Calculated properties

Q: What does r²SCAN give for Zr₃GaC₂ (P6₃/mmc, hexagonal)?
A: The lowest antisite pair formation energy is 4.81 eV.